Simulation summary

[PBEsol at r2SCAN's lattice] alpha-quartz SiO2 [P3221], C on O's site next to Ga on Si's site, charge -1, C1 symmetry, local vibrational mode: the only one, mainly a stretch of Si-C, in a phonon gap (remark: its lab check passed, but had no case like this): harmonic vibrational frequency = 1007 cm^-1
[r2SCAN meta-GGA] elemental ruthenium (Ru) [P63/mmc], [2-1-10] compression with full transverse and shear relaxation: deformation energy (12% compressive strain) = 456.0 meV atom⁻¹
[r2SCAN ΔSCF on r2SCAN+rVV10 geometries] bare Cu(111), Cl atom (in ClZn; bonded to Zn) of reacted ZnCl2 (split into ClZn (on Cu) and Cl (on Cu)), coverage 1.14 per nm² (remark: its lab check passed, but had no case like this; other products may be lower; a charge-transfer final state, so the main line may lie higher): chlorine 2p3/2 electron binding energy below the Fermi level after calibration against a single experimental peak = 197.68 eV
[r2SCAN+rVV10 with HSE06 band edges] 2H-molybdenum(IV) sulfide [P63/mmc], La(Mo) (remark: a charge may not be stable; this method missed its lab check): minimum stable charge state = -3 e
[HSE06 on r2SCAN geometries] amorphous 10:1:1 indium-gallium-zinc oxide, In atom (bonded to 6 O; 2.57 Å from the defect) at interstitial H (charge -1; as H on metal; nearest metals In at 1.9 Å, In at 2.2 Å, In at 2.6 Å, In at 3.2 Å and In at 3.3 Å) (remark: such values missed their lab check, which had only other elements; a learned potential made the glass; usually not the lowest form at this charge): ¹¹⁵In nuclear quadrupole coupling constant (C_Q) = 129 MHz
[scalar-relativistic CCSD(T)] copper–cadmium neutral-atom pair in isolation, lowest-energy state found, separate α and β spatial orbitals (remark: unlike r2SCAN's): twice the total spin projection (2S_z) at 0.8 Å = 1
[CCSD(T)//ωB97X-D3(BJ)] gas-phase dissociative ionization e⁻ + SiH2(SMe) → SiH2⁺ + SMe + 2 e⁻ (remark: not checked against measurements): thermodynamic energy threshold E_thr at 0 K = 11.79 eV
[r2SCAN meta-GGA] InGaZnO4 in a low-density amorphous state at 5.53 g/cm³, O atom (bonded to 2 In and 1 Zn at 1.96 to 2.04 Å), defect-free quenched configuration #1 (remark: such values missed their lab check; a learned potential made the glass): ¹⁷O quadrupole coupling constant (C_Q) = 4.60 MHz, quadrupolar asymmetry = 0.60
[r2SCAN on HSE06 geometries] β-trisilicon tetranitride, C(Si)-C(Si) complex, charge +1, spin 1/2, about Cs symmetry, nucleus: Si with 4 N at 1.73 to 1.79 Å, 1.79 Å from the atom with the most spin (remark: the isotropic part lacks core polarization): A_iso(²⁹Si) = 34.3 MHz, silicon-29 dipolar hyperfine coupling constant (A∥ − A_iso)/2 = -0.67 MHz
[rev-vdW-DF2] decomposition of surface-bound CHNC(CH3)NC to surface-bound CNC(CH3)NC and hydrogen adatom on Rh(111) (remark: this method missed its lab check; no saddle, as the path falls straight to the products): energy of the highest point on the proposed path relative to the adsorbed reactant = 0.79 eV
[rev-vdW-DF2] the reaction NH3* + O* → NH2* + OH* on N-terminated ε-TaN(10-11) (remark: this method missed its lab check): reaction barrier referenced to the separately adsorbed reactants = 0.87 eV
[ωB97M-V//ωB97X-D3(BJ)] H⁻ + CoF⁺ ion-pair channel of gas-phase CoHF under electron impact (remark: not checked against measurements): thermodynamic energy threshold E_thr at 0 K = 10.82 eV
[ωB97M-V/SMD//B3LYP-D4] Si–C scission (cluster: Si(OH)F2-CH3, model for: low-k OSG, etchant: HF, solvent: water), explicit solvation by 3 further H2O, 1 mol dm⁻³ etchant, by an associative mechanism (remark: this method missed its lab check): Gibbs energy change ΔG for forming the prereaction complex from the separated reactants at 25 °C = 25.0 kJ mol⁻¹, free energy of TS1 with respect to the isolated reactants at 25 °C (Si–F formation with 2 H transfers) = 55.3 kJ mol⁻¹, ΔG of the adduct intermediate with respect to the separate reactants at 25 °C = 25.5 kJ mol⁻¹, free energy of the second transition state (Si–C bond breaking, 2 hydrogen transfers) with respect to the isolated reactants at 25 °C = 147.1 kJ mol⁻¹, ΔG of the product complex vs. separated reactants (25 °C) = -59.7 kJ mol⁻¹
[ωB97M(2)//PBE0-D3(BJ)] gas-phase reaction AuMe(CNMe) → AuMe + CNMe, CNMe: methyl isocyanide (remark: this method missed its lab check): DH_298 (bond dissociation enthalpy) = 177.3 kJ mol⁻¹
[LAK + Boltzmann transport with a constant mean free path] Zr5Pb3 [P63/mcm], structure optimized with r2SCAN (remark: not checked against measurements): Δρ⊥/ρ0 (orbital, averaged over three axes, Bλ = 100 T·nm) = 2.2 %, Δρ⊥/ρ0 (orbital, averaged over three axes, Bλ = 1000 T·nm) = 58 %, orbital Δρ/ρ (B ∥ I, three-axis average, Bℓ = 100 T nm) = 1.1 %, orbital Δρ/ρ (B ∥ I, three-axis average, Bℓ = 1000 T nm) = 21 %
[DD-RSH-CAM] ordered InAs0.25P0.75 [P-43m], Al(i), chemically ordered alloy: dNN(Al–P) at q = +3 = 2.43 angstrom, dNN(Al–P) at q = +2 = 2.46 angstrom, dNN(Al–P) at q = +1 = 2.49 angstrom